First-principles data

Task: estimate the phonons at Γ and the response to a field (r2SCAN+rVV10) result for Cd2SnGeP4 [I-4].
Answer: static dielectric constant ε_s (AMSET input) 13.2 and effective PO phonon energy ħω_PO 38 meV

Q: What does r2SCAN, for the best-conducting or the mean polarisation give for orthorhombic Sc3AlSi2 [Immm] (remark: above a zero of ε1 at 0.88 eV that is too damped to count)?
A: The E_pl of the lowest plasmon mode (best-conducting or average polarization) is 15.69 eV.

Q: What does Boltzmann equation in the hybrid HSE06 give for monoclinic Mg3FeO4 [C2/m] (temperature: 300) (remark: without scattering by spins)?
A: The mean phonon thermal conductivity at room temperature from Boltzmann transport with the HSE06 hybrid functional is 18.18 W/(m K), the lowest directional lattice thermal conductivity at room temperature from the Boltzmann transport equation with HSE06 is 15.57 W/(m K) and the max-to-min anisotropy ratio of the phonon thermal conductivity at room temperature from HSE06 BTE calculations is 1.36.

Task: estimate the optB86b-vdW result for monoclinic tantalum diantimonide [C2/m].
Answer: cell volume per atom 22.6 Å³/atom

Task: estimate the DFT (r2SCAN) result for rhombohedral strontium orthoborate [R-3c].
Answer: computed E_gap 5.18 eV

Task: estimate the r2SCAN with independent particles and r2SCANh's gap, where absorption reaches 1 per μm result for WO3 [P21/c] (gap: own, wavelength: 589, thickness: 500) (remark: 0.56 eV above the gap).
Answer: threshold energy hν for an absorption coefficient of 1 per micron 3.63 eV

Q: What does r2SCAN+rVV10 give for tetragonal Sc2Mo [P4/nmm]?
A: The elastic shear modulus is 46 GPa and the Young's modulus E is 117 GPa.

Q: What does DFT (r2SCAN) give for LiV2N3 [C2/m]?
A: The theoretical density is 5.02 g/cc, the energy relative to the most stable decomposition products is 6 meV atom⁻¹, the crystal binding energy relative to isolated atoms is 5.35 eV atom⁻¹ and the density of states at the Fermi level is 0.41 per eV per atom.

Q: What does r2SCAN+rVV10 give for the cubic In3GaSb4 (100) surface [P-43m]?
A: The surface energy σ is 0.71 J/m².

Task: estimate the DFT (r2SCAN) result for orthorhombic Mo12NiSi3 [Pmmm].
Answer: hyperbolic bandwidth 0.00 eV, chroma in the L*a*b* color space 1, L* value 82.4, a* (+ red, − green) 0.00, colour coordinate b* 1 and minimum plasma energy over polarizations 2.65 eV

Task: estimate the r2SCAN, with independent particles result for hexagonal SrPr3Ir2Ge6 [P6/mmm].
Answer: Im(ñ) of the film at 193 nm 2.15, film n at 193 nm 1.58 and film thickness required to reach an optical density of 3 at 193 nm 50 nm

Task: estimate the HSE06+D3, of the electrons alone, at long wavelengths result for Er3Ga5O12 garnet.
Answer: optical birefringence 0.000 and optical refractive index 1.910

Q: What does DFT (r2SCAN) give for the monoclinic Cd2(SO4)(OH)2 (31-1) surface [C2/c]?
A: The surface energy σ is 0.47 J/m².

Task: estimate the DFT (r2SCAN) result for orthorhombic Nb3Mo2Ru [Cmmm].
Answer: 300 K resistivity of 8-nm-wide square nanowires from r2SCAN, corrected for spin-orbit interaction where applicable 25.0 μΩ cm, r2SCAN Drude scattering time τ of electrons at room temperature, including any SOC correction 13.6 fs, r2SCAN Ziman electron-phonon resistivity at 77 K, SOC-corrected where applicable 1.53 μΩ cm, ħω_p (r2SCAN, incl. any SOC correction) 5.26 eV, d ln ρ_e-ph/dT at room temperature (r2SCAN, SOC-corrected where applicable) 0.377 % per K and maximum-to-minimum directional resistivity ratio from r2SCAN with any spin-orbit coupling correction 1.08

Q: What does DFT (r2SCAN) give for the orthorhombic Ti3GaC (150) surface [Cmcm]?
A: The surface energy σ is 2.22 J/m².

Q: What does DFT (r2SCAN) give for the (0001) surface of Bi6VO12 [R-3] (remark: perhaps lowered by a distortion)?
A: The surface energy σ is 0.19 J/m².

Task: estimate the r2SCAN with the coupling to phonons result for NbMoGaC [P63mc] (spin-orbit: if heavy).
Answer: Sommerfeld constant from r2SCAN with any spin-orbit coupling correction included 9.45 mJ/(mol K²)

Q: What does DFT (r2SCAN) give for the orthorhombic ZrFeCo (110) surface [Imma]?
A: The vacuum work function is 3.79 eV.

Task: estimate the DFT (r2SCAN) result for Sr2IrGa [R3m].
Answer: cell volume per atom 33.0 Å³/atom

Task: estimate the hybrid DFT (HSE06) result for rhombohedral RbPt4O8 [R-3m].
Answer: enthalpy of formation -0.57 eV atom⁻¹

Q: What does anisotropic Eliashberg theory in r2SCAN give for tetragonal LaRuSi3 [I4mm]?
A: The r2SCAN superconducting critical temperature from the anisotropic Eliashberg equations with any spin–orbit coupling (SOC) correction applied is 1.3 K.

Task: estimate the DFT (r2SCAN) result for Ag3PbF6 [R-3].
Answer: theoretical density 6.31 g/cc, energy relative to the most stable decomposition products 69 meV atom⁻¹ and crystal binding energy relative to isolated atoms 3.22 eV atom⁻¹

Task: estimate the r2SCAN+rVV10 result for the trigonal RbScMo2O8 (10-12) surface [P-3m1].
Answer: surface energy σ 0.41 J/m²

Task: estimate the r2SCAN+rVV10, from the optical spectrum result for La2In3Bi3 [Pmmm].
Answer: Drude plasma frequency 5.31 eV

Task: estimate the DFT (r2SCAN) result for cubic barium fluoride [Fm-3m].
Answer: lattice thermal conductivity along the most conductive direction at room temperature (BTE, r2SCAN) 7.97 W/(m K)

Task: estimate the r2SCAN+rVV10 result for the monoclinic InSb3Se6 (10-1) surface [P21/m].
Answer: surface energy σ 0.30 J/m²

Task: estimate the DFT (r2SCAN) result for the orthorhombic Li2BaSi (101) surface [Pmmn].
Answer: VBM depth below vacuum 2.72 eV

Task: estimate the r2SCAN+rVV10 result for the hexagonal Ca3AsP2 (10-10) surface [P-62m].
Answer: surface energy σ 1.19 J/m²

Task: estimate the DFT (r2SCAN) result for tetragonal Nb8V [I4/mmm].
Answer: elastic shear modulus 25 GPa and Young's modulus E 70 GPa

Q: What does r2SCAN+rVV10 give for the rhombohedral Ag3NSeO3 (10-11) surface [R3c]?
A: The surface energy σ is 0.69 J/m².

Q: What does DFT (r2SCAN) give for Na3As-type sodium phosphide?
A: The theoretical density is 1.80 g/cc, the energy relative to the most stable decomposition products is -174 meV atom⁻¹ and the crystal binding energy relative to isolated atoms is 2.12 eV atom⁻¹.
Measurements on it find a density of 1.74 g/cm³ (Na3As type, 298 K).

Task: estimate the hybrid DFT (HSE06) result for calcite-type aluminum orthoborate [R-3c].
Answer: κ_lat (a axis, 300 K, HSE06 BTE) 42.97 W/(m K), lattice contribution to the thermal conductivity along b at room temperature (Boltzmann transport, HSE06 hybrid functional) 42.97 W/(m K), HSE06 lattice thermal conductivity κ_lat in the c direction at room temperature from the phonon Boltzmann equation 40.64 W/(m K), HSE06 BTE mean free path Λ_50 at 50% thermal conductivity accumulation at room temperature 35.5 nm, Tr(κ_L)/3 of the isotope-pure crystal at room temperature from the phonon Boltzmann equation with HSE06 42.77 W/(m K) and four-phonon scattering fraction for heat-carrying phonons at room temperature (BTE, HSE06) 3.3 %